Calculations on rhombohedral AlHf2N in R-3m, rhombohedral with PBEsol yield a density of states within about 0.2 eV of the Fermi energy of 0.333 states/eV per atom, a Fermi-surface average of v_F of 5.171 10⁵ m/s, a G_Hill of 94.60 GPa, an isotropic Young's modulus in the Voigt–Reuss–Hill (VRH) scheme of 236.5 GPa, an elastic stiffness constant C11 of 312.0 GPa and an elastic stiffness constant C12 of 68.20 GPa.

Calculations on LaRu2Al2B in P4/mmm with optB88-vdW yield a density of states within about 0.2 eV of the Fermi energy of 0.365 states/eV per atom.

With r2SCAN, we obtain for monoclinic Co3NiRh2 in C2/m, monoclinic (+2% [001] uniaxial strain) a density of states within about 0.2 eV of the Fermi energy of 0.844 states/eV per atom, a degree of spin polarisation around E_F of -58.29 %, a maximum local spin moment of 2.092 μ_B, an energy relative to the unstrained structure of 2.628 meV atom⁻¹ and a longitudinal stress in uniaxial tension (+) or compression (−) of 3.663 GPa.

Calculations on NbIr7 in Fm-3m (on the lattice of ZrIr7) with HSE06 yield a density of states within about 0.2 eV of the Fermi energy of 0.660 states/eV per atom.

Calculations on rhombohedral CGaZr2 in R3m, rhombohedral with PBEsol yield a density of states within about 0.2 eV of the Fermi energy of 0.377 states/eV per atom, a Fermi-surface average of v_F of 4.539 10⁵ m/s, a G_Hill of 87.53 GPa, an isotropic Young's modulus in the Voigt–Reuss–Hill (VRH) scheme of 215.7 GPa, an elastic stiffness constant C11 of 272.2 GPa and an elastic stiffness constant C12 of 77.90 GPa.

Calculations on Y3HfN4 in Cmmm with r2SCAN+rVV10 yield a density of states within about 0.2 eV of the Fermi energy of 0.136 states/eV per atom.

With PBEsol+U, we obtain for tetragonal Cr2La2O3Se2 in I4/mmm, tetragonal (with the lattice vectors of La2Cr2O3S2) a density of states within about 0.2 eV of the Fermi energy of 0.123 states/eV per atom, a degree of spin polarisation around E_F of 100 % and a maximum local spin moment of 3.777 μ_B.

With OFR2, we obtain for Zr2CS in R3m (remark: doubtful: the average over energy may be far from the value at the Fermi level itself, and can even change the other way) a density of states within about 0.2 eV of the Fermi energy of 0.121 states/eV per atom.

Calculations on tetragonal tungsten monosulfide in I41md, tetragonal with r2SCAN+SOC yield a density of states within about 0.2 eV of the Fermi energy of 0.651 states/eV per atom and a Fermi-surface average of v_F of 4.332 10⁵ m/s.

With PBEsol, we obtain for tetragonal CHf2N2Zr in I4mm, tetragonal a density of states within about 0.2 eV of the Fermi energy of 0.243 states/eV per atom, a G_Hill of 185.0 GPa, an isotropic Young's modulus in the Voigt–Reuss–Hill (VRH) scheme of 450.9 GPa, an elastic stiffness constant C11 of 510.1 GPa, an elastic stiffness constant C12 of 191.7 GPa and an elastic stiffness constant C13 of 112.3 GPa.

Calculations on orthorhombic AgCuLa2 in Amm2, orthorhombic with MS1 yield a density of states within about 0.2 eV of the Fermi energy of 0.872 states/eV per atom and a Fermi-surface average of v_F of 3.055 10⁵ m/s.

Calculations on tetragonal GeMgV in P4/nmm, tetragonal with LDA yield a density of states within about 0.2 eV of the Fermi energy of 0.515 states/eV per atom.

With BLYP, we obtain for Sc2AuIn in P4/mmm (at 0.5 GPa) a density of states within about 0.2 eV of the Fermi energy of 0.844 states/eV per atom.

Calculations on cubic CuRhScZr in F-43m, cubic with LDA (VWN) yield a density of states within about 0.2 eV of the Fermi energy of 0.770 states/eV per atom and a Fermi-surface average of v_F of 3.815 10⁵ m/s.

Calculations on LaAuGa2 in R-3m with HSE12s yield a density of states within about 0.2 eV of the Fermi energy of 0.392 states/eV per atom and a Fermi-surface average of v_F of 6.786 10⁵ m/s.

With PBEsol+D3(BJ), we obtain for epsilon1-copper germanide a density of states within about 0.2 eV of the Fermi energy of 0.276 states/eV per atom.